At the RPBE level, α-quartz SiO₂(0001) surface (10.9-Å-thick slab) shows a calculated band gap E_g of 3.90 eV. Measurements on bulk SiO2 (hexagonal, P3121) find a band gap of 8.9 eV (direct).
According to SevenNet-l3i5 (machine-learned potential), a neutral Zn antisite on the Cu site (Zn_Cu) in orthorhombic Cu₂ZnO₄ [Fddd] (pure-element reservoirs, 28-atom supercell) has an E_f of -0.97 eV.
At the GGA-PBEsol level, monoclinic AlB₃N₂P₂ [Cm] shows a volume per atom of 10.0 Å³/atom.
At the r²SCAN level, V substituting for Cr in Cr3Ga [Pm-3n] (1 in 24) shows a density of states N(E) averaged over approximately E_F ± 0.4 eV of 0.616 states/eV per atom.
According to GGA-PBEsol, trigonal ordered Hg₀.₅Cd₀.₅S₀.₅Te₀.₅(112̄0) surface [P3m1] (6.6-Å-thick slab) has a specific surface energy of 0.18 J/m2.
According to GGA-PBEsol, S substituting for N in BC2N [P2221] (12.5% S) has a calculated widest band gap in the vicinity of the Fermi level of 1.405 eV and a calculated E_gap (HOMO-LUMO) of 0.000 eV. When undoped BC2N (phase not stated) is measured, the band gap is 2.0 eV.
According to PBE+D3(BJ), a sheet of BiSbSTe2 [R3m] (3 layers) (remark: doubtful) has an IP of 4.76 eV.
At the GGA-PBEsol level, CoCuAl [F-43m] shows a bulk modulus B of 135 GPa.
At the GGA-PBEsol level, rhombohedral ordered NaSbSe₁.₇₅S₀.₂₅ [R3m] shows a mass density of 4.838 g cm⁻³, a nearest-neighbor distance averaged over all atoms of 2.866 Å, a lattice constant a of 8.139 Å, a length of lattice vector c of 20.89 Å and an avg. distance from Na to its 6 NNs of 2.996 Å.
At the GGA-PBEsol level, a film with its surfaces parallel to the (112̄0) planes of AlCu (~8 Å thick ({110} of the parent cubic lattice), outermost Cu replaced by Pt) shows a workfunction of 4.69 eV.
According to GGA-PBE, a neutral B interstitial defect (Bᵢ) in tetragonal LaYCu₂Sb₄ [P4mm] (pure-element reservoirs, 32-atom supercell) (remark: doubtful: it includes the strain energy of another functional's geometry) has an E_f of 2.75 eV.
At the r²SCAN level, Si4C3Ge [P-4m2] shows a lattice constant a of 3.227 Å and a length of lattice vector c of 9.523 Å.
According to vdW-DF-C09, the (100) surface of Cs2FI [P4/mbm] (8.7 Å film) has a specific surface energy of 0.27 J/m2.
At the GGA-PBE level, the (110) surface of HfSiO4 [I41/amd] (7.0 Å film) (remark: doubtful: it includes the strain energy of another functional's geometry) shows a specific surface energy of 1.18 J/m2.
According to GGA-PBEsol, monoclinic ordered Ga₀.₅Al₀.₅As(010) surface [Cm] (8.0-Å-thick slab) has a nearest-neighbor distance averaged over all atoms of 2.434 Å, a slab thickness d between the centres of the outermost atoms of 6.488 Å and a shortest interatomic distance of 2.413 Å.
At the SevenNet-0 (machine-learned potential) level, monoclinic Cu₂NiSn(010) surface [P2₁/m] (8.6-Å-thick slab) shows a specific surface energy of 0.91 J/m2.